Q: What does SevenNet-l3i5 (machine-learned potential) give for the (010) surface of MnGa2O4 in C2/m (4.5 Å film) (remark: not the ground state)?
A: The surface formation energy is 1.15 J m⁻².

Task: estimate the SevenNet-l3i5 (machine-learned potential) result for monoclinic W2S3 in P2_1/m.
Answer: formation energy per atom -0.54 eV per atom

Task: estimate the sX-LDA result for a (010) slab of monoclinic IrSbP in P2_1/c (6.2 Å thick layer).
Answer: computed band gap 0.67 eV

Q: What does DFT-LDA give for trigonal Hf3S2SeTe3 in P31m?
A: The average DOS within approximately ±0.2 eV of the Fermi level is 0.203 states/eV per atom.

Q: What does vdW-DF3-opt2 give for a (0001) slab of rhombohedral Bi2S3 in R-3c (12.4 Å thick layer)?
A: The ionization potential is 5.00 eV.

Q: What does r2SCAN meta-GGA give for monoclinic InGa3N2As2 in Pm?
A: The a is 6.074 Å, the cell parameter along the b axis is 3.658 Å and the c lattice constant is 6.389 Å.

Task: estimate the r2SCAN meta-GGA result for a lead atom occupying an arsenic lattice site in rhombohedral La2AsTe in R-3m (25% Pb doping).
Answer: a 4.509 Å, c lattice constant 22.44 Å, ⟨d⟩ from the doped site to its 6 NNs 3.173 Å and volume change per atom 3.066 %

Task: estimate the DFT-LDA result for orthorhombic In2Ga3As3Sb2 in Imm2 (remark: doubtful: it includes the strain energy of another functional's geometry).
Answer: formation energy per atom -0.18 eV per atom

Task: estimate the HISS result for a neutral Si-on-P antisite in Ca2Cu4Si3P in P4mm (40-atom cell).
Answer: average DOS within approximately ±0.4 eV of the Fermi level 0.203 states/eV per atom

Q: What does v2-sregTM give for a (110) slab of cubic IrRhZnGa in F-43m (4.2 Å thick layer)?
A: The average DOS within approximately ±0.2 eV of the Fermi level is 0.892 states/eV per atom.

Q: What does r2SCAN meta-GGA give for a (100) slab of tetragonal Hf3Se in I-4 (10.8 Å thick layer)?
A: The average DOS within approximately ±0.2 eV of the Fermi level is 0.825 states/eV per atom.

Task: estimate the EAM (force field) result for a (110) slab of orthorhombic PtAg2Cu3 in Pmmm (6.6 Å thick layer).
Answer: surface formation energy 1.37 J m⁻²

Q: What does HSE06 hybrid DFT give for a (001) slab of cubic PdNi4S8 in F-43m (4.7 Å thick layer) (remark: doubtful: it includes the strain energy of another functional's geometry)?
A: The surface formation energy is 0.29 J m⁻².

Task: estimate the r2SCAN meta-GGA result for tetragonal MnCo3Ga4 in P4/mmm.
Answer: average DOS within approximately ±0.2 eV of the Fermi level 0.502 states/eV per atom, spin polarization ratio near the Fermi energy 11.43 % and highest spin magnetic moment among all atomic sites 3.304 Bohr magnetons

Task: estimate the SevenNet-0 (machine-learned potential) result for N substituting for O in CeZnPO in R-3m (1 in 8).
Answer: substitution energy E_sub 2.96 eV

Q: What does HSE06 hybrid DFT give for a neutral P-on-Sb antisite (site 2 of 3) in In8P5Sb3 in Pm (32-atom cell)?
A: The computed HOMO-LUMO gap is 0.150 eV.